DFT results

a-Si–Ta–La–O (19.7 at.% Si, 8.2 at.% Ta, 4.9 at.% La and 67.2 at.% O) | DFT (r2SCAN) (remark: a learned potential made the glass) | formation energy: -3.046 eV atom⁻¹
amorphous Si68Y25Al7 oxide | DFT (r2SCAN) (remark: a learned potential made the glass) | formation energy: -3.132 eV atom⁻¹
a-Si–Mg–Al–O (20.6 at.% Si, 11.5 at.% Mg, 6.1 at.% Al and 61.8 at.% O) | DFT (r2SCAN) (remark: a learned potential made the glass) | formation energy: -2.955 eV atom⁻¹
a-Si–Ta–Al–O–N (20.2 at.% Si, 9.8 at.% Ta, 4.9 at.% Al, 50.8 at.% O and 14.3 at.% N) | DFT (r2SCAN) (remark: a learned potential made the glass) | formation energy: -2.446 eV atom⁻¹
a-La–Si–Y–O–N (19.3 at.% La, 16.1 at.% Si, 4.8 at.% Y, 43.1 at.% O and 16.8 at.% N) | DFT (r2SCAN) (remark: a learned potential made the glass) | formation energy: -2.854 eV atom⁻¹
a-Si–Y–Al–O–N (16.1 at.% Si, 14.1 at.% Y, 11.2 at.% Al, 35.8 at.% O and 22.9 at.% N) | DFT (r2SCAN) (remark: a learned potential made the glass) | formation energy: -2.513 eV atom⁻¹
a-Si–Mg–O (28.1 at.% Si, 7.9 at.% Mg and 64 at.% O) | DFT (r2SCAN) (remark: a learned potential made the glass) | formation energy: -2.897 eV atom⁻¹
a-GeTe (atomic ratio Ge:Te = 23:77) | r²SCAN+D3 (remark: a learned potential made the glass) | formation energy: 0.072 eV atom⁻¹
a-Si–Sr–Ti–O (28 at.% Si, 4.9 at.% Sr, 2.1 at.% Ti and 65 at.% O) | DFT (r2SCAN) (remark: a learned potential made the glass) | formation energy: -2.994 eV atom⁻¹
a-GeSiSbTeSe (atomic ratio Ge:Si:Sb:Te:Se = 35:13:11:11.5:29.5) | r²SCAN+D3 (remark: a learned potential made the glass) | formation energy: -0.044 eV atom⁻¹
a-Al–Si–Y–O (16 at.% Al, 14.5 at.% Si, 6.7 at.% Y and 62.9 at.% O) | DFT (r2SCAN) (remark: a learned potential made the glass) | formation energy: -3.164 eV atom⁻¹
a-GaGeSeS (atomic ratio Ga:Ge:Se:S = 8:13:52.1:26.9) | r²SCAN+D3 (remark: a learned potential made the glass) | formation energy: -0.164 eV atom⁻¹